At the HSEsol+SOC level, a neutral Ca vacancy in Ca2LaAlN (P4/mmm) (30-atom cell) shows a D(E) averaged from about 0.4 eV below to about 0.4 eV above EF of 0.593 states/eV per atom.

According to r2SCAN+SOC, Ag_Au (3-fold site) in orthorhombic Y3Au4Si4 (No. 71) (Ag doping level: 12.5%) has a D(E) averaged from about 0.4 eV below to about 0.4 eV above EF of 0.344 states/eV per atom.

At the TM level, merenskyite (PdTe2) shows a D(E) averaged from about 0.4 eV below to about 0.4 eV above EF of 0.462 states/eV per atom.

At the HSE12s level, Ag_Ir (site 1 of 3) in tetragonal Y2Ir4CoSi3 (No. 115) (substitution level 1/16) shows a D(E) averaged from about 0.4 eV below to about 0.4 eV above EF of 0.426 states/eV per atom, a spin polarization near the Fermi level of -3.80 %, a total magnetic moment per cell of 8.841 μ_B and a maximum local spin moment of 2.291 μ_B.

At the HSEsol level, a neutral Ag vacancy (site 2 of 3) in Ba2Ag4InSn3 (P-4m2) (30-atom cell) shows a D(E) averaged from about 0.4 eV below to about 0.4 eV above EF of 0.466 states/eV per atom.

According to DFT-PBEsol, MnCo2Ni4 (Cm) has a D(E) averaged from about 0.4 eV below to about 0.4 eV above EF of 1.383 states/eV per atom, a spin polarization near the Fermi level of -36.73 % and a maximum local spin moment of 1.680 μ_B.

According to DFT-r2SCAN, a neutral Al vacancy (site 5 of 5) in Ti3TaCoAl5 (P4mm) (40-atom cell) has a D(E) averaged from about 0.4 eV below to about 0.4 eV above EF of 0.706 states/eV per atom.

According to DFT-PBEsol, Ge_Ga in tetragonal Cu2MnGaSe4 (No. 121) (substitution level 1/4) has a D(E) averaged from about 0.4 eV below to about 0.4 eV above EF of 0.326 states/eV per atom, a spin polarization near the Fermi level of 62.44 %, a total magnetic moment per cell of 16.94 μ_B and a maximum local spin moment of 3.918 μ_B.

At the DFT-r2SCAN level, V_Sr (q = 0) in orthorhombic SrAg2Al5 (No. 71) (32-atom supercell) shows a D(E) averaged from about 0.4 eV below to about 0.4 eV above EF of 0.281 states/eV per atom.

At the DFT-r2SCAN level, F_O in orthorhombic La5Si3O (No. 69) (substitution level 1/4) (remark: doubtful: the cells may differ in a second way, such as a distortion that only some of them made, so their differences needn't come from the stated change) shows a D(E) averaged from about 0.4 eV below to about 0.4 eV above EF of 0.788 states/eV per atom.

According to DFT-PBEsol, Zn_Mo in A15 Mo3Ge (substitution level 1/24) has a D(E) averaged from about 0.4 eV below to about 0.4 eV above EF of 0.521 states/eV per atom.

According to r2SCAN+D3(BJ)-ATM+SOC, Cd_In in tetragonal BaAuIn2Ge (No. 107) (substitution level 1/10) has a D(E) averaged from about 0.4 eV below to about 0.4 eV above EF of 0.334 states/eV per atom.

At the DFT-PBEsol level, Hf_Ta in cubic ScTaRuIr (No. 216) (substitution level 1/8) shows a D(E) averaged from about 0.4 eV below to about 0.4 eV above EF of 0.784 states/eV per atom.

At the r2SCAN+rVV10+SOC level, a neutral Ag-on-Au antisite in AuAg2Sn (P4/mmm) (32-atom cell) shows a D(E) averaged from about 0.4 eV below to about 0.4 eV above EF of 0.294 states/eV per atom.

According to DFT (LDA), MnCoPd2Ni8 (P-1) has a D(E) averaged from about 0.4 eV below to about 0.4 eV above EF of 1.431 states/eV per atom, a spin polarization near the Fermi level of -43.73 % and a maximum local spin moment of 3.202 μ_B.

According to r2SCAN+rVV10, cubic PtZn7 (No. 225) has a D(E) averaged from about 0.4 eV below to about 0.4 eV above EF of 0.221 states/eV per atom.

At the DFT-r2SCAN level, tetragonal Fe2Si (No. 123) shows a D(E) averaged from about 0.4 eV below to about 0.4 eV above EF of 0.531 states/eV per atom, a spin polarization near the Fermi level of -35.35 % and a maximum local spin moment of 2.864 μ_B.

According to vdW-DF3-opt2, YC (C2/m) has a D(E) averaged from about 0.4 eV below to about 0.4 eV above EF of 0.551 states/eV per atom.

According to SOGGA, V_Co (q = 0) (next to 4 Co and 4 Fe) in rhombohedral Fe3Co4 (No. 160) (28-atom supercell) has a D(E) averaged from about 0.4 eV below to about 0.4 eV above EF of 1.017 states/eV per atom, a spin polarization near the Fermi level of -60.71 %, a total magnetic moment per cell of 56.87 μ_B and a maximum local spin moment of 2.696 μ_B.

At the DFT-r2SCAN level, cubic Cu6InO8Cl (No. 225) shows a D(E) averaged from about 0.4 eV below to about 0.4 eV above EF of 0.460 states/eV per atom.

At the HSE03 level, rhombohedral Ca3Cu4 (No. 148) shows a D(E) averaged from about 0.4 eV below to about 0.4 eV above EF of 0.404 states/eV per atom.

At the DFT-HSE06 level, Ti_Mo (q = 0) (site 2 of 2) in trigonal Ti2SiMoC4 (No. 156) (48-atom supercell) shows a D(E) averaged from about 0.4 eV below to about 0.4 eV above EF of 0.267 states/eV per atom.

At the HISS level, V_Nb (q = 0) (site 2 of 7) in monoclinic TaNb7As2P6 (No. 8) (32-atom supercell) shows a D(E) averaged from about 0.4 eV below to about 0.4 eV above EF of 0.290 states/eV per atom.

According to rVV10, Bi substituting for Se (site 2 of 3) in Hf2Se3Te (Pm) (1 in 12) has a D(E) averaged from about 0.4 eV below to about 0.4 eV above EF of 0.299 states/eV per atom.